DFT results

r²SCAN+rVV10 run on polar orthorhombic (Pca21) Hf0.5Zr0.5O2 with Al on 6.25% of the cation sites and compensating vacancies on 1.56% of the O sites, clamped to the polar phase's (001) plane at -3% biaxial strain, in its own lowest orientation, one quasi-random Hf15Zr15Al2O63 cell (remark: not checked against measurements) finished: energy difference from the polar Pca2_1 film, E − E_film(Pca2_1) = -56.7 meV per formula unit
HSE06 on r²SCAN+rVV10 geometries run on Sr-doped m-HfO2 (P21/c), 3.12 cat% Sr, with 1.56% compensating O vacancies, epitaxially strained to the (111) plane of the polar phase at -1% biaxial strain, in its own lowest-energy orientation, single Hf31SrO63 SQS (remark: not checked against measurements; the monoclinic phase is strongly distorted) finished: energy difference from the polar Pca2_1 film, E − E_film(Pca2_1) = 4.0 meV per formula unit
HSE06 on r²SCAN+rVV10 geometries run on polar Pca2₁ ZrO2 containing Sc on 6.25% of cation sites together with compensating O-site vacancies on 1.56% of O sites, epitaxially strained to the (001) plane of the polar phase at +2% biaxial strain, in its own lowest-energy orientation, single Zr30Sc2O63 SQS (remark: not checked against measurements) finished: energy difference from the polar Pca2_1 film, E − E_film(Pca2_1) = -14.4 meV per formula unit
DFT-LDA run on orthorhombic antipolar HfO2 (space group No. 61, Pbca) containing calcium on 3.12% of its cation sites and charge-balancing oxygen vacancies on 1.56% of its O sites, epitaxially strained to the (001) plane of the polar phase at +3% biaxial strain, in its own lowest-energy orientation, single Hf31CaO63 SQS (remark: not checked against measurements) finished: energy difference from the polar Pca2_1 film, E − E_film(Pca2_1) = -39.5 meV per formula unit